Within rev-vdW-DF2 on r2SCAN+rVV10 geometries, the reaction Si-O + CH3OH → Si-OCH3 + H-O of one molecule with one Si-O bond in SiO$_2$ in the amorphous state (mean value for 3 representative bonds) (remark: barely checked against measurements; a learned potential made the glass; probably about 0.2 eV too low, to judge by coupled cluster on molecules) is found to have a transition-state energy relative to the gas-phase molecule and pristine glass of 1.25 eV and a barrier height from the molecule's lowest-energy configuration adjacent to the bond of 1.35 eV.